[r²SCAN] Ca₄Ti₄O₁₁ (space group P1): density = 3.89 g/cm³, energy above competing phases = 56 meV/atom, cohesive energy = 6.37 eV/atom, states at Fermi level = 0.22 per eV per atom
[r²SCAN] 413 MAX phase AlTi₄N₃: density = 4.81 g/cm³, energy above competing phases = -22 meV/atom, cohesive energy = 6.22 eV/atom, states at Fermi level = 0.15 per eV per atom; vs experiment: density 4.76 g/cm³
[r2SCAN+rVV10] Y8ZrN6 (space group R-3): density = 5.53 g/cm³, energy above competing phases = 60 meV/atom, cohesive energy = 6.22 eV/atom, states at Fermi level = 0.31 per eV per atom
[GGA-PBEsol] LaNiSn (space group Pnma): density = 8.14 g/cm³, energy above competing phases = -18 meV/atom, states at Fermi level = 0.67 per eV per atom
[r²SCAN] monoclinic cobalt diantimonide: density = 8.34 g/cm³, energy above competing phases = 36 meV/atom, cohesive energy = 3.36 eV/atom, states at Fermi level = 0.11 per eV per atom; vs experiment: density 8.34 g/cm³ (300 K)
[r2SCAN+rVV10] NaSrTa₂O₆ (space group Cmmm): density = 7.55 g/cm³, energy above competing phases = 12 meV/atom, cohesive energy = 6.77 eV/atom, states at Fermi level = 0.17 per eV per atom
[r²SCAN] ThW₂SiC (space group Cmcm): density = 12.59 g/cm³, energy above competing phases = -36 meV/atom, cohesive energy = 7.26 eV/atom, states at Fermi level = 0.36 per eV per atom
[r2SCAN+rVV10] MnNb₃Se₆ (space group P6₃22): density = 6.50 g/cm³, energy above competing phases = -13 meV/atom, cohesive energy = 5.06 eV/atom, states at Fermi level = 0.36 per eV per atom
[r2SCAN+rVV10] K₄GeSe₄ (space group P2₁): density = 3.21 g/cm³, energy above competing phases = 42 meV/atom, cohesive energy = 3.21 eV/atom; vs experiment: K4GeSe4 (cubic): density 3.155 g/cm³ (203 K, X-ray density)
[r2SCAN+rVV10] Dy₃NSe₃ (space group Pnma): density = 7.67 g/cm³, energy above competing phases = -3 meV/atom
[r²SCAN] Zr₂MoN₂ (space group P4/nmm): density = 7.88 g/cm³, energy above competing phases = 1 meV/atom, cohesive energy = 6.87 eV/atom, states at Fermi level = 0.21 per eV per atom
[GGA-PBEsol] CaMoO₃ (space group Pnma): density = 5.28 g/cm³, states at Fermi level = 0.50 per eV per atom; vs experiment: density 5.171 g/cm³ (perovskite type, X-ray cell volume)
[r²SCAN] Li₂BaTe₂ (space group I4/mmm): density = 4.70 g/cm³, energy above competing phases = 39 meV/atom, cohesive energy = 3.47 eV/atom
[r²SCAN] Ba₂Sn(AsO₄)₂ (space group R-3m): density = 5.61 g/cm³, energy above competing phases = 139 meV/atom, cohesive energy = 4.84 eV/atom
[r²SCAN] La₃BiS₆ (space group R-3): density = 4.56 g/cm³, energy above competing phases = 45 meV/atom, cohesive energy = 5.13 eV/atom
[r2SCAN+rVV10] 2H-niobium(IV) telluride: density = 7.02 g/cm³, energy above competing phases = -48 meV/atom, cohesive energy = 4.47 eV/atom, states at Fermi level = 0.47 per eV per atom; vs experiment: NbTe2 (hexagonal): density 7.6 g/cm³ (298 K)